{"formula": "2H-MoS₂", "sg": "P6₃/mmc", "xc": "r2SCAN+rVV10", "compressive thermal stress along a per unit temperature rise in a fixed cell at room temperature [MPa/K]": 1.9, "thermal pressure coefficient along the b axis at room temperature [MPa/K]": 1.9, "thermal pressure coefficient along the c axis at room temperature [MPa/K]": 0.47}
{"formula": "ordered W₀.₇₅Mo₀.₂₅Te₀.₅Se₁.₅", "sg": "P6̄m2", "xc": "HSE06+SOC", "intrinsic Seebeck coefficient at 600 K with DOS scattering [μV/K]": -212, "intrinsic Seebeck coefficient at 900 K with DOS scattering [μV/K]": -191}